When [TiCl<sub>5</sub>(H<sub>2</sub>O)]- in aqueous media (singlet state, octahedral geometry) is calculated with B3LYP-D4/C-PCM with 12 explicit outer waters, the av. Ti–Cl bond distance is 2.341 Å, the average Ti–OH₂ bond length is 2.098 Å, the number of H-bonds donated to outer-shell waters is 2 and the n<sub>HB</sub> accepted from outer-shell waters is 4. We ran B3LYP-D4/C-PCM with 12 explicit outer waters on [TiCl<sub>6</sub>]²⁻ in aqueous solution (singlet state, octahedral geometry) and found that its av. Ti–Cl bond distance is 2.369 Å, its number of H-bonds donated to outer-shell waters is 0.00 and its n<sub>HB</sub> accepted from outer-shell waters is 5.